Computed values

We ran RPBE on a (100)-oriented surface of Ag2SiTe2Se in No. 44 (remark: relaxed again to a volume 9% larger than its try's) and found that its RPBE ΔE_ads(*H) is -0.03 eV, its ΔE_OOH* (RPBE) is 3.001 eV and its relative adsorption energy Ead(H) − Ead(OOH) at the RPBE level is -3.03 eV.

When a (010)-oriented surface of CoY3 in No. 62 is calculated with RPBE, the RPBE ΔE_ads(*H) is -0.96 eV, the RPBE ΔE_ads(*S) is -3.31 eV and the difference in energy of adsorption (H minus S) at the GGA-RPBE level is 2.34 eV.

We ran RPBE on a (130)-oriented surface of Ti2ZrS in No. 63 and found that its RPBE ΔE_ads(*H) is -1.05 eV, its ΔE_OH* (RPBE) is -2.036 eV and its relative adsorption energy Ead(H) − Ead(OH) at the RPBE level is 0.99 eV.

When the (0001) surface of ScZn2Ge2 in P-3m1 (slab: large) is calculated with RPBE, the RPBE ΔE_ads(*H) is -0.18 eV, the RPBE ΔE_ads(*Cl) is -0.60 eV and the difference in energy of adsorption (H minus Cl) at the GGA-RPBE level is 0.42 eV.

We ran RPBE on the (102) surface of YCuAs2 in P4/nmm and found that its RPBE ΔE_ads(*H) is -0.12 eV, its ΔE_CH3* (RPBE) is 0.65 eV and its relative adsorption energy Ead(H) − Ead(CH3) at the RPBE level is -0.78 eV.

When a (10-10)-oriented surface of Pd3Te8 in No. 148 is calculated with RPBE, the RPBE ΔE_ads(*H) is 0.28 eV, the ΔE_OOH* (RPBE) is 4.332 eV and the relative adsorption energy Ead(H) − Ead(OOH) at the RPBE level is -4.05 eV.

When a (001)-oriented surface of InWTi2 in No. 123 is calculated with RPBE, the RPBE ΔE_ads(*H) is -0.71 eV, the RPBE ΔE_ads(*Cl) is -2.07 eV and the difference in energy of adsorption (H minus Cl) at the GGA-RPBE level is 1.35 eV.

We ran RPBE on Ti3Al2O in P4132 (remark: −1.21 eV and −0.92 eV on other faces) and found that its RPBE ΔE_ads(*H) is -1.32 eV.

When the (01-12) surface of MgCN2 in R-3m is calculated with RPBE, the RPBE ΔE_ads(*H) is 1.77 eV.

We ran RPBE on a (100)-oriented surface of Cu2LaSb2 in No. 129 (slab: large) and found that its RPBE ΔE_ads(*H) is -0.521 eV.

We ran RPBE on a (10-11)-oriented surface of Pd2Y3 in No. 148 and found that its RPBE ΔE_ads(*H) is -0.885 eV, its ΔE_CO* (RPBE) is -2.53 eV and its relative adsorption energy Ead(H) − Ead(CO) at the RPBE level is 1.65 eV.

We ran RPBE on the (121) surface of Y4CoSe3 in P2/c and found that its RPBE ΔE_ads(*H) is -1.00 eV, its ΔE_OH* (RPBE) is -1.64 eV and its relative adsorption energy Ead(H) − Ead(OH) at the RPBE level is 0.64 eV.

When a (100)-oriented surface of AlCo4Fe3 in No. 123 is calculated with RPBE, the RPBE ΔE_ads(*H) is -0.54 eV.

When Pd2Te in No. 62 is calculated with RPBE (remark: +0.00 eV on another face), the RPBE ΔE_ads(*H) is 0.23 eV.

We ran RPBE on a (130)-oriented surface of post-perovskite IrCaO3 and found that its RPBE ΔE_ads(*H) is -0.72 eV.

When a (103)-oriented surface of Mn2LaGe2 in No. 139 is calculated with RPBE, the RPBE ΔE_ads(*H) is 0.03 eV, the RPBE ΔE_ads(*Cl) is -1.66 eV and the difference in energy of adsorption (H minus Cl) at the GGA-RPBE level is 1.69 eV.